(10-10) hcp zirconium surface, 16.5 Å thick film; GGA-PBE; N(E) within ~0.2 eV of E_F 1.197 states/eV per atom
titanium(III) phosphide (P63/mmc); GGA-PBEsol; cell parameter a 3.453 Å; lattice parameter c 11.61 Å; ρ 4.369 g/cm3; avg. NN distance r_NN 2.437 Å; minimum nearest-neighbour distance 2.407 Å [measured: a = 3.487 Å (room-temperature form, similar to NiAs), density 4.08 g/cm³ (hexagonal, 298 K)]